Calculated properties

| crystal | case | theory | remark | result |
|---|---|---|---|---|
| Ru(0001) precovered with one monolayer of H in threefold fcc hollows | reaction Hf(NMe2)4 → HfC8H24N4(H)* (in which its N bonds to the surface's H, with what it took from the surface in brackets; Hf(NMe2)4 = tetrakis(dimethylamido)hafnium), 1.01 nm² supercell | rev-vdW-DF2//r2SCAN+rVV10 | not checked against measurements | reaction energy with the products still adsorbed and the surface annealed, referenced to the separated reactants -1.31 eV |
| NH$_2$/NH-terminated amorphous Si$_3$N$_4$ (4.3 NH$_2$/nm², 4.3 NH/nm²) | reaction N-H* + Ru(tmm)(CO)3 → N-Ru(CO)3(tmm·H)* (Ru(tmm)(CO)3 = tricarbonyl(trimethylenemethane)ruthenium) at a full inhibitor layer of 1,2-ethanedithiol (bound by ethanedithiol + NH2* → C2H5S2* + NH3; 3.4 per nm²), 1.16 nm² supercell | r2SCAN+rVV10 | not checked against measurements; its edge-sharing tetrahedra may be unusually reactive; one patch of a glass that a learned potential made; the reference layer relaxed to a lower form; the slab has a lower form | reaction energy to the adsorbed products, relative to the separated reactants 1.35 eV |
| H/O/TiN(111) with a full O layer on the next-layer N sites and an H:O ratio of 1:3, H sitting on O | reaction C5H13O2Si* + H2 → C5H14O2Si + H* at a full inhibitor layer of trimethoxy(propyl)silane (bound by Si(nPr)(OMe)3 + H* → SiC5H13O2* + CH4O; 1.8 per nm²), 1.62 nm² supercell | r2SCAN+rVV10 | this method missed its lab check on layers' densities and losses | reaction energy to the adsorbed products, relative to the separated reactants 1.19 eV; reaction energy from the separated reactants to the separated products 2.25 eV; desorption energy of the gaseous by-product 1.06 eV |
| bare W(110) slab | reaction AlCl3 → AlCl3* (between the inhibitors) at a full inhibitor layer of butanethiol (bound by BuSH → C4H9S* + ½ H2; 6.1 per nm²), less one molecule per cell,, 1.48 nm² supercell | optB88-vdW//r2SCAN+rVV10 | not checked against measurements; the inhibitors move aside, over an unknown barrier; the reference layer relaxed to a lower form | reaction energy to the adsorbed products, relative to the separated reactants -1.83 eV |
| amorphous TiO$_2$ carrying chemisorbed O-Ru(EtCp)* (from Ru(EtCp)(NC4H4) + O-H*, pyrrole eliminated), 4.1 OH per nm² | reaction Ru(EtCp)* + H2 → RuH(EtCp)* + H* (with that H on an atom that held the fragment), 1.46 nm² supercell | rev-vdW-DF2//r2SCAN+rVV10 | not checked against measurements; one patch of a glass that a learned potential made; the path runs on past a lower product | reaction energy to the adsorbed products, relative to the separated reactants 0.80 eV |
| amorphous SiO2 with 4.1 OH per nm² | reaction O-H* + Ru(EtCp)(NC4H4) → O-Ru(EtCp)* + pyrrole (Ru(EtCp)(NC4H4) = (ethylcyclopentadienyl)(pyrrolyl)ruthenium) at a full inhibitor layer of (dimethylamino)trimethylsilane (bound by SiMe3(NMe2) + H* → SiC3H9* + C2H7N; 2.8 per nm²), less one molecule per cell,, 1.45 nm² cell | HSE06-D3(BJ)//r2SCAN+rVV10 | not checked against measurements; one patch of a glass that a learned potential made; the slab has a lower form | reaction energy to the adsorbed products, relative to the separated reactants -0.03 eV; reaction energy from the separated reactants to the separated products 1.06 eV |
| a-HfO$_2$ (6.7 OH/nm²) | reaction C11H19O2* + H2O → Hthd + OH* at a full inhibitor layer of 2,2,6,6-tetramethyl-3,5-heptanedione (enol) (bound by Hthd + OH* → C11H19O2* + H2O; 1.7 per nm²), 1.19 nm² supercell | rev-vdW-DF2//r2SCAN+rVV10 | r2SCAN+rVV10 missed its lab check on layers' densities and losses; one patch of a glass that a learned potential made | reaction energy to the adsorbed products, relative to the separated reactants 0.75 eV; reaction energy from the separated reactants to the separated products 0.99 eV; desorption energy of the gaseous by-product 0.24 eV |
| Si(100)-2×1:Cl, with a single Cl on every dimer atom | reaction Ru(tmm)(CO)3 → Ru(tmm)(CO)2* + CO (Ru(tmm)(CO)3 = tricarbonyl(trimethylenemethane)ruthenium), 1.18 nm² supercell | r2SCAN+rVV10 | not checked against measurements | reaction energy to the adsorbed products, relative to the separated reactants 1.20 eV; reaction energy from the separated reactants to the separated products 1.34 eV; desorption energy of the gaseous by-product 0.14 eV |
| bare Pt(111) slab | reaction [C4H7O]* + MoO2Cl2 → Cl* + [C4H7O]MoO2Cl* at a full inhibitor layer of butanal (bound by butanal → C4H7O* + ½ H2; 5.4 per nm²), less one molecule per cell,, 1.67 nm² supercell | r2SCAN+rVV10 | not checked against measurements; the reference layer relaxed to a lower form | reaction energy to the adsorbed products, relative to the separated reactants -0.37 eV |
| bare Mo(110) slab | reaction MoCl5 → MoCl4* + Cl* at a full inhibitor layer of iodoethane (bound by EtI → C2H5* + I*; 2.6 per nm²), less one molecule per cell,, 1.54 nm² supercell | optB88-vdW//r2SCAN+rVV10 | not checked against measurements; its electronic state is in doubt; the inhibitors move aside, over an unknown barrier | reaction energy to the adsorbed products, relative to the separated reactants -5.46 eV |
| bare Cu(111) slab | reaction Ir(MeCp)(chd) → Ir(MeCp)* + chd* (Ir(MeCp)(chd) = (1,3-cyclohexadiene)(methylcyclopentadienyl)iridium), 0.88 nm² supercell | optB88-vdW//r2SCAN+rVV10 | not checked against measurements | reaction energy to the adsorbed products, relative to the separated reactants -1.04 eV |
| unpassivated a-Al$_2$O$_3$ slab without adsorbates | reaction [C6H6N]* + Ru(tmm)(CO)3 → [C6H6N]Ru(tmm)(CO)2* + CO (Ru(tmm)(CO)3 = tricarbonyl(trimethylenemethane)ruthenium) at a full inhibitor layer of aniline (bound by aniline → C6H6N* + H*; 2.7 per nm²), 1.11 nm² supercell | ωB97M-V//r2SCAN+rVV10 | not checked against measurements; one patch of a glass that a learned potential made | reaction energy to the adsorbed products, relative to the separated reactants 0.16 eV; reaction energy from the separated reactants to the separated products 0.36 eV |